Simulation summary

| compound | case | theory | remark | result |
|---|---|---|---|---|
| reaction TiCl2* + H* → TiCl* + HCl* on Si/Ti-terminated C54-TiSi2(131) (axes a < b < c) | - | rev-vdW-DF2 | freeing the products takes more than this barrier; the saddle is mainly another motion than the bond's breaking; a reactant or product has no intact minimum | length of the breaking Ti-Cl bond in the transition state 3.90 angstrom; transition-state Cl–H distance for the bond being formed 1.35 angstrom; modulus of the imaginary harmonic frequency of the transition structure on a rigid slab 220 cm-1; q_ads(TS), net Bader charge 0.16 e; ZPE(TS) − ZPE(reactant state) -0.04 eV |
| Sn_Rh substitutional defect 0.8 Å beneath the Si-terminated MnP-type RhSi(011) surface | c > a > b cell setting, Sn does not stay on the site when relaxed | rev-vdW-DF2 | this method missed its lab check on pure metals; reference state: a whole plane shifted sideways, so it may depend on the slab's size | ΔE_seg (this site minus the equivalent site at 3.3 Å depth) -1.62 eV |
| one Mn atom on free-standing monolayer graphene with a V2 defect singly H-terminated at all 4 rim sites | - | HSE06+rVV10 on r²SCAN+rVV10 geometries | not checked against measurements; assumes that the spin changes freely | penetration barrier through the sheet from the most stable site 1.05 eV |
| otherwise H-terminated Si(110) | reaction BH3(g) → BH2* + H* (dissociative adsorption) at two bonded surface atoms (bare Si and bare Si), slab model with a 1.25 nm² lateral cell | r²SCAN+rVV10 | - | length of the newly formed B-Si bond in the product 1.96 angstrom; length of the newly formed H-Si bond in the product 1.49 angstrom |